Simulation summary

HISS run on ordered HgS0.5Se0.5 (I-42d, no. 122), (110) surface, 6.4 Å thick layer finished: electron affinity = 4.36 eV
r²SCAN run on CoCrP2 (P2_1/m, no. 11), (001) surface, 5.8 Å thick layer finished: net moment = 0.73 μB/atom
MVS run on SrTaIr (P4/nmm), (100) surface, 4.5 Å film finished: computed band gap = 0.00 eV
rev-vdW-DF2 run on Ba3Rh7B2 (C2/m, no. 12) finished: density of states within about 0.4 eV of the Fermi level = 0.967 states/eV per atom
MACE-MPA-0 (machine-learned potential) run on LiSrP (P63/mmc), neutral P vacancy, 24-atom cell, from the pure elements finished: defect formation energy = 3.80 eV
PBEsol run on NbNi4P2 (P4_2/mnm, no. 136), (001) surface, 7.0 Å thick layer finished: density of states within about 0.2 eV of the Fermi level = 0.794 states/eV per atom
MS-B86bl run on Cs3KH4S2Se2 (P1) finished: mean electron mass = 0.45 m_e
r2SCAN+rVV10 run on Cs2ScAgF6 (Fm-3m), (110) surface, 9.5 Å film finished: electron affinity = 3.10 eV
HSE12 run on VNi3 (Pmmn, no. 59), (001) surface, 8.7 Å thick layer finished: computed band gap = 0.00 eV
HSE06 run on OsFeP2 (Pmc21) (remark: doubtful) finished: computed band gap = 0.44 eV
PET-OMat-S (machine-learned potential) run on PdPtNi3GeSi3 (Pm, no. 6) finished: volume = 13.3 Å³/atom
r2SCAN+SOC run on PdCuZnAl (F-43m, no. 216) finished: volume = 13.4 Å³/atom
r²SCAN run on Fr2CuF5 (P4/mmm, no. 123), neutral vacancy on the fluorine sublattice (V_F) (5-fold site), 32-site supercell (remark: doubtful) finished: spin polarisation near the Fermi level = -57.45 %, net spin moment of the cell = 7 μB
LDA run on SnGe5 (Pmm2, no. 25), neutral vacancy on the tin sublattice (V_Sn), Sn-rich environment, 24 atoms per supercell finished: defect formation energy = 2.38 eV
HSE06 run on LaPo (lanthanum polonide) (Fm-3m, no. 225) (remark: doubtful: the k-mesh, or the interpolation on it, may be too coarse) finished: density of states within about 0.4 eV of the Fermi level = 0.671 states/eV per atom
r2SCAN+rVV10 run on SrNiCu2 (R-3m, no. 166), (10-10) surface, 5.9 Å thick layer (remark: doubtful) finished: density of states within about 0.2 eV of the Fermi level = 0.636 states/eV per atom